{"compound": "tetragonal K₂Se₄SnZn", "space_group": "No. 121", "method": "DD-r²SCANH with spin-orbit coupling", "bandgap difference (lowest direct − fundamental, DD-r2SCANH) [eV]": 0.04}
{"compound": "monoclinic Al₂SbSe₆Y", "space_group": "No. 6", "method": "DD-r²SCANH with spin-orbit coupling", "bandgap difference (lowest direct − fundamental, DD-r2SCANH) [eV]": 0.33}
{"compound": "hexagonal AgBaP", "space_group": "No. 194", "method": "DD-r²SCANH with spin-orbit coupling", "bandgap difference (lowest direct − fundamental, DD-r2SCANH) [eV]": 0.47}
{"compound": "CaMg2AsN", "space_group": "P4/mmm", "method": "DD-r²SCANH with spin-orbit coupling", "bandgap difference (lowest direct − fundamental, DD-r2SCANH) [eV]": 0.00}
{"compound": "monoclinic Cl₄LiNaZn", "space_group": "No. 7", "method": "DD-r²SCANH with spin-orbit coupling", "bandgap difference (lowest direct − fundamental, DD-r2SCANH) [eV]": 0.00}
{"compound": "GeHPO3·H2O", "space_group": "P1", "method": "DD-r²SCANH with spin-orbit coupling", "bandgap difference (lowest direct − fundamental, DD-r2SCANH) [eV]": 0.47}
{"compound": "orthorhombic CsB₃O₅ (cesium triborate)", "space_group": "No. 19", "method": "DD-r²SCANH with spin-orbit coupling", "bandgap difference (lowest direct − fundamental, DD-r2SCANH) [eV]": 0.05}
{"compound": "orthorhombic Cl₂GeNa₂Se", "space_group": "No. 31", "method": "DD-r²SCANH with spin-orbit coupling", "bandgap difference (lowest direct − fundamental, DD-r2SCANH) [eV]": 0.00}
{"compound": "tetragonal BeGa₂Te₄", "space_group": "No. 82", "method": "DD-r²SCANH with spin-orbit coupling", "bandgap difference (lowest direct − fundamental, DD-r2SCANH) [eV]": 0.31}
{"compound": "orthorhombic N₄WZn₃", "space_group": "No. 31", "method": "DD-r²SCANH with spin-orbit coupling", "bandgap difference (lowest direct − fundamental, DD-r2SCANH) [eV]": 0.18}
{"compound": "Ba3(BO3)2", "space_group": "R-3c", "method": "DD-r²SCANH with spin-orbit coupling", "bandgap difference (lowest direct − fundamental, DD-r2SCANH) [eV]": 0.11}
{"compound": "tetragonal CuGaS₄Sn", "space_group": "No. 82", "method": "DD-r²SCANH with spin-orbit coupling", "bandgap difference (lowest direct − fundamental, DD-r2SCANH) [eV]": 0.00}